Simulation summary

[r2SCAN+rVV10] wurtzite-phase AlN (0001) layer between two grounded Si-terminated NiSi2 (001) contacts, 8 cation planes thick, fluorite-type NiSi2 strained to fit the film, abrupt single-domain model, at the interface that the polarization points away from (remark: not checked against measurements; an electrode reconstructed): interlayer spacing between the last cation layer of the film and the first electrode layer = 2.46 Å, buckling Δz of the first electrode plane = 0.83 Å, net charge of the nearer electrode half by Bader partitioning, normalised to interface area = 6.36 e/nm², average Bader charge of the film's outermost N atoms = -2.37 e, z(outermost N) − z(outermost cations) in the film (z pointing outward) = 0.72 Å
[r2SCAN+rVV10] wurtzite GaN(0001) thin-film capacitor with its top and bottom Ni(111) electrodes shorted together, 8 cation planes thick, fcc Ni strained to fit the film, abrupt single-domain model, at the interface that the polarization points toward (remark: not checked against measurements; the film reconstructed here): interlayer spacing between the last cation layer of the film and the first electrode layer = 2.24 Å, buckling Δz of the first electrode plane = 0.14 Å, net charge of the nearer electrode half by Bader partitioning, normalised to interface area = -1.94 e/nm², mean magnetic moment in the electrode's first plane = 0.56 μB, average Bader charge of the film's outermost N atoms = -1.55 e, z(outermost N) − z(outermost cations) in the film (z pointing outward) = -0.70 Å
[r2SCAN+rVV10] wurtzite AlN(0001) thin-film capacitor with its top and bottom Ta(111) electrodes shorted together, 8 cation planes thick, bcc Ta strained to fit the film, abrupt single-domain model, at the interface that the polarization points toward (remark: not checked against measurements; an electrode reconstructed; the film reconstructed here): interlayer spacing between the last cation layer of the film and the first electrode layer = 1.99 Å, buckling Δz of the first electrode plane = 0.03 Å, net charge of the nearer electrode half by Bader partitioning, normalised to interface area = -0.98 e/nm², average Bader charge of the film's outermost N atoms = -2.40 e, z(outermost N) − z(outermost cations) in the film (z pointing outward) = -0.52 Å
[r2SCAN+rVV10] ferroelectric orthorhombic (Pca2_1) HfO2 (001) film sandwiched between short-circuited LaO-terminated LaNiO3(001) electrodes, 8 cation planes thick, cubic perovskite LaNiO3 strained to fit the film, abrupt single-domain model, polarization counted from cubic fluorite, at the interface that the polarization points away from (remark: not checked against measurements; the electrode is strained by up to 6.6%; an electrode reconstructed): interlayer spacing between the last cation layer of the film and the first electrode layer = 2.75 Å, buckling Δz of the first electrode plane = 1.03 Å, net charge of the nearer electrode half by Bader partitioning, normalised to interface area = 2.36 e/nm², average Bader charge of the film's outermost O atoms = -1.31 e, z(outermost O) − z(outermost cations) in the film (z pointing outward) = 1.20 Å